DFT results

| crystal | symmetry | case | theory | remark | result |
|---|---|---|---|---|---|
| fragmentation of SiHN(CH<sub>2</sub>CH(CH<sub>3</sub>)(O))(CH<sub>3</sub>)<sub>2</sub> adsorbed on Ni(111) into the surface species SiH and 1-(dimethylamino)propan-2-olate | - | dmap: 1-dimethylamino-2-propoxide | r2SCAN+rVV10//rev-vdW-DF2 | the same calculation in rev-vdW-DF2 missed its lab check | forward barrier E<sub>a</sub>,fwd, referenced to the adsorbed reactant 0.29 eV |
| isolated In atom dissolved in a-SiOₓ of composition x = 1.75 | - | charge state +3, averaged over the lowest-energy site in each cell | r2SCAN | this method missed its lab check; the glass is a bond-switching model | distance between In and the closest atom 2.69 Å |
| Pd2Al3 | P-3m1 | cleavage on the (01-12) plane, D513 structure | r2SCAN | this method missed its lab check; the indices depend on the axes' setting, which may be turned 180° about c from the usual one; leaves out plastic flow and lattice trapping | Griffith fracture toughness K_Ic (min. over crack front orientations) 0.83 MPa m^0.5; mode I critical stress intensity factor from the Griffith criterion, maximized over crack-front directions 0.86 MPa m^0.5 |
| uncovered (110) face of molybdenum | - | band of the antisymmetric deformation of CH3 bonded to Si (2 modes per cell) at the reacting site after the step SiHMe3 → SiMe3* + H*, cell area 1.1 nm² | PBEsol | not checked against measurements; the product may have lower forms | IR band intensity per simulation cell (electric field along the surface normal) 0.6 km/mol |
| Ga dangling bond with two As and one O back-bond near the Al<sub>2</sub>O<sub>3</sub>/Ga-terminated GaAs(001) interface | - | 0.8 Å into the GaAs from interface 1, the upper cation-terminated (001) face of GaAs against Al2O3, total charge 0, reaction: among the atoms of Ga-H + H′2, a step that breaks Al-H and H-H and forms Ga-H and H-H | r2SCAN+rVV10 | one path at one site in one model; a more direct path may be much lower; the start was held apart, and is no minimum; a doubtful saddle; no saddle lies above both ends; not checked against measurements | E<sub>a</sub>,fwd 0.00 eV |
| perovskite-type KNbO<sub>3</sub> | - | R3m phase, (111) film, biaxial strain of -2%, a ≤ b ≤ c in pseudocubic notation | PBEsol on r2SCAN+rVV10 geometries | not checked against measurements | average a-axis dynamical effective charge of potassium 1.16 e; avg. K Born effective charge (BEC, bb component) 1.16 e; mean Z*<sub>cc</sub>(K) 1.16 e; average a-axis dynamical effective charge of niobium 8.28 e; avg. Nb Born effective charge (BEC, bb component) 8.28 e; mean Z*<sub>cc</sub>(Nb) 8.28 e |
| amorphous InGaZnO4 | - | Ga atom (bonded to 4 O; 3.29 Å from the defect) at an O vacancy with one H 2.2 Å away (charge -1; as H on metal; the missing O was bonded to 1 In, 1 Ga and 1 Zn; the metals nearest to the vacant site are In at 1.6 Å, Ga at 1.7 Å, Zn at 2.5 Å, Zn at 2.7 Å and Ga at 3.7 Å) | LAK on r2SCAN geometries | such values missed their lab check; a learned potential made the glass; metals trap two of the electrons, and in HSE06 such forms are almost never as stable as charge +1 | ⁷¹Ga C_Q 9.1 MHz |
| indium zinc oxide (amorphous, 2 In per 1 Zn) | - | O atom (neighbours Zn at 1.93 Å (which has 4 O), Zn at 2.02 Å (4 O), Zn at 2.06 Å (4 O), In at 2.14 Å (5 O)), defect-free quenched configuration #8, spectral broadening 1 eV, measured ZnO peak used as the energy calibration standard | LAK with a full core hole on r2SCAN geometries | not checked against measurements; a learned potential made the glass | O K-edge absorption cross section at the 1st of 2 peaks 1.27 Mb; O K-edge XAS peak cross-section (peak 2 of 2) 0.41 Mb |
| indium zinc oxide (amorphous, 5 In per 1 Zn) | - | In atom (bonded to 6 O at 2.16 to 2.32 Å), defect-free quenched configuration #5 | r2SCAN with semicore states | such values missed their lab check, which had only other elements; a learned potential made the glass; the sign means little, as η is near 1 | quadrupole coupling constant C_Q of ¹¹⁵In 141 MHz |
| Co at the Mo(110)/TiN(001) coincidence interface | - | lowest-energy site, one solute atom per 0.84 nm², 12:10 surface unit cell match, twist angle 26.2°, TiN strain -1.9% and -4.1% | r2SCAN | an idealized interface, with no sites tried inside the TiN | nearest Mo neighbour distance from the Co solute 2.40 Å; nearest Ti neighbour distance from the Co solute 2.56 Å; net Bader charge of the Co solute -0.93 e; magnetic moment of the Co solute (Hirshfeld) 0.81 Bohr magnetons; Voronoi volume of the Co solute 12.7 Å³ |
| bare W(110) | - | band of the skeletal bend at N bonded to two C and two W (mixed with the antisymmetric W-N stretch of N bonded to two C and two W; the 2nd highest in wavenumber of 3 such; one mode per cell) at the reacting site after the step SiMe3(NMe2) → SiMe3* + NMe2*, 1.1 nm² cell | r2SCAN+rVV10 | not checked against measurements; the product may have lower forms | IR band intensity per simulation cell (electric field along the surface normal) 0.0 km/mol |
| NH<sub>2</sub>/NH-terminated β-Si<sub>3</sub>N<sub>4</sub>(10-10) (4.5 NH<sub>2</sub> nm⁻², 4.5 NH nm⁻²) | - | band of the antisymmetric N-H stretch of hydrogen-bonded NH2 bonded to Si (one mode per cell) at the reacting site after the step N-H* + SiMe3(NMe2) → N-SiMe3* + HNMe2, cell area 1.3 nm² | r2SCAN+rVV10 | the product may have lower forms | average interatomic distance in the bonds that stretch 1.013 Å; longitudinal Cartesian force constant between the bonded atoms 40.8 eV/Å²; H···C hydrogen bond distance 2.39 Å |
| inward diffusion of O at the Si-terminated C49-TiSi2(021) surface | - | axes a < c < b, the most weakly bound atom of an adsorbed layer of 4.9 O atoms/nm² (4 per cell), with the others left on the surface, from its most stable site on the surface to that up to 2.37 Å deep | BEEF-vdW on rescaled rev-vdW-DF2 geometries | not checked against measurements; the real surface would probably be partly covered by its own adatoms | E<sub>a</sub> (overall, without ZPE) 2.21 eV |
| a Ge vacancy near the interface of SiO2 on Si0.5Ge0.5(001) strained to Si | - | 4.9 Å into the Si0.5Ge0.5 from interface 2, at a site bonded to 2 Ge + 2 Si | HSE06 | one site in one model; one charge is only metastable; a nearby site is lower; a lower state of another sort isn't counted; the defect moves or rebonds away from this site; this method missed its lab check | thermodynamic charge-state transition energy (-2/-3) from the valence band top of Si<sub>0.5</sub>Ge<sub>0.5</sub> 1.28 eV; (-2/-3) charge transition level below the CBM of Si<sub>0.5</sub>Ge<sub>0.5</sub> -0.54 eV; Fermi level above the amorphous SiO<sub>2</sub> VBM at which charge states -2 and -3 have equal formation energy 5.97 eV; conduction band minimum of amorphous SiO<sub>2</sub> minus the (-2/-3) charge transition level 1.50 eV |
| clean InAs (110) | - | reaction GeH4(g) → GeH3* + H* (dissociative adsorption; GeH3 goes to the In atom and H to the As atom) at two bonded surface atoms (bare In and bare As), 1.57 nm² surface cell | RPBE//r2SCAN+rVV10 | not checked against measurements | adsorption energy before reaction, E(adsorbed) − E(separated) 0.11 eV; ΔE<sub>rxn</sub> from the separated reactants to the product 0.41 eV; energy of reaction from isolated reactants to product, at the best site identified 0.01 eV |
| alpha-quartz SiO<sub>2</sub> | - | N<sub>O</sub>-S<sub>O</sub> associate, global-minimum configuration found for each charge state | r2SCAN | the supercell may bias an open shell's anisotropy; not checked against measurements | formation energy sensitivity to equibiaxial tensile strain in the (001) plane for the defect with charge 0, ∂E<sub>form</sub>/∂ε -102 meV/%; rate of change of the formation energy with uniaxial-stress tensile strain along [100], q = 0, lowest value over orientations -60 meV/%; dE_f/dε for uniaxial stress ∥ [100] (ε > 0 in tension, q = 0, max. over orientations) -33 meV/% |
| hydroxylated α-Al<sub>2</sub>O<sub>3</sub>(0001) surface with 15.3 bridging OH groups per nm² | - | gain peak (mostly the antisymmetric deformation of CH3 bonded to C) in the infrared difference spectrum (after less before, reacting groups only, field normal to the surface, 20 cm-1 line width) of the step O-H* + Ru(EtCp)2 → O-Ru(EtCp)* + EtCpH, cell area 1.4 nm² | r2SCAN+rVV10 | not checked against measurements; the product may have lower forms | increase in I<sub>IR</sub> per cell, reported as one line of the same peak amplitude 8.2 km/mol |
| m-HfO<sub>2</sub> | - | N<sub>O</sub>-Sn<sub>Hf</sub> associate, charge 0, spin 1/2, on the O site with 3 Hf at a mean 2.08 Å, about C1 symmetry, nucleus: Hf with 6 O at 2.03 to 2.23 Å and 1 N at 2.16 Å, 2.16 Å from the atom with the most spin | r2SCAN on HSE06 geometries | this charge is never the stable one | net spin within the atom's Voronoi cell -0.005 electrons |
| Sr- and Nb-codoped o-ZrO<sub>2</sub> (Pca2₁), Sr at 3.12% and Nb at 6.25% of the cation sublattice | - | zero pressure, one Zr<sub>29</sub>Nb<sub>2</sub>SrO<sub>64</sub> SQS | LDA | not checked against measurements | bulk modulus (Voigt–Reuss–Hill average) 215 GPa; Hill average of the shear modulus, μ<sub>H</sub> 105 GPa |
| gallium zinc oxide (amorphous, 5 Ga per 1 Zn) | - | O atom (bonded to 3 Ga at 1.82 to 2.01 Å), defect-free quenched configuration #7 | r2SCAN with semicore states | such values missed their lab check; a learned potential made the glass | ¹⁷O quadrupolar coupling constant C_Q 5.12 MHz |
| W(001)/orthorhombic Hf<sub>0.5</sub>Zr<sub>0.5</sub>O<sub>2</sub>/W(001) stack with 6.0 extra O atoms per nm² | - | interstitial O (1.9 Å into the orthorhombic Hf0.5Zr0.5O2 from the electrode's outer plane that the polarization points towards; nearest its centre are O at 0.0 Å, Zr at 2.0 Å and Zr at 2.1 Å) in a stack | PBEsol on r2SCAN geometries | atoms' shifts narrowly missed their lab check; one small model of the interface; the stack has a lower, rebuilt form; includes a wider rearrangement of the stack | W 4f ΔBE due to the defect (initial state, single atom, r = 3.6 Å from the defect centre) -0.22 eV; O 1s ΔBE due to the defect (initial state, single atom, r = 3.7 Å from the defect centre) 0.18 eV; W 4f ΔBE due to the defect (initial state, single atom, r = 3.8 Å from the defect centre) -0.07 eV; Hf 4f ΔBE due to the defect (initial state, single atom, r = 3.8 Å from the defect centre) -0.26 eV |
| ZrN | Fm-3m | Ge<sub>Zr</sub> | RPBE on r2SCAN geometries | not checked against measurements | solution energy of Ge relative to bulk Ge and bulk Zr 5.03 eV |
| [In(C<sub>2</sub>H<sub>4</sub>NO<sub>2</sub>)<sub>3</sub>] in aqueous solution | - | octahedral, singlet, ligand bound by 3 amine N and 3 carboxyl O; ligand, in any protonation state: glycinate | ωB97M-V/SMD//B3LYP-D4 with 12 explicit outer waters | - | net intrinsic atomic orbital charge of the outer-sphere water molecules -0.11 e |
| Ta/Nb(100) (single adatom) | - | - | r2SCAN+rVV10 | - | shortest distance to an Nb atom at the most stable adsorption site 2.61 Å; height above the topmost atom of the clean surface at the most stable adsorption site 1.56 Å; Bader partial charge at the energetically preferred site -0.41 e; absolute value of the Hirshfeld-projected spin moment on the adatom, most stable site 0.00 Bohr magnetons |